PBEsol gives Mg4SSe2Te (space group P3m1) a hole mass (harmonic mean over directions) of 0.503 m_e.
When unstrained TiO2 (anatase, I41/amd) is measured, the hole mass is 0.8 m_e. GFN1-xTB (tight binding) predicts that titania (space group P3_121, No. 152) (uniaxial [11-20] strain of -0.5%) has a hole mass (harmonic mean over directions) of 2.620 m_e, an energy relative to the unstrained cell of 0.064 meV/atom and a uniaxial stress, positive in tension of -0.241 GPa.
GFN1-xTB (tight binding) predicts that B4AlNAs4 (space group R3m, No. 160) has a hole mass (harmonic mean over directions) of 0.318 m_e, a shear modulus (Hill average) of 103.0 GPa, a Young's modulus (Hill average) of 249.7 GPa, an elastic constant C11 of 315.5 GPa and an elastic constant C12 of 69.27 GPa.
revPBE predicts that hafnium zirconate (space group P2_1, No. 4) ((100)-plane biaxial strain: +1.6%) has a hole mass (harmonic mean over directions) of 2.801 m_e.
PBE gives KScTi2O6 (space group Amm2, No. 38) a hole mass (harmonic mean over directions) of 1.738 m_e.
PBE predicts that MgZnSi2O6 (space group R3, No. 146) has a hole mass (harmonic mean over directions) of 2.233 m_e.
PBEsol predicts that SiO2 (space group P6222) (-1.5% biaxial strain in the (10-10) plane) (remark: doubtful) has a hole mass (harmonic mean over directions) of 2.473 m_e.
r2SCAN+rVV10+SOC predicts that SnZnTe2 (space group P-6m2, No. 187) has a hole mass (harmonic mean over directions) of 0.627 m_e.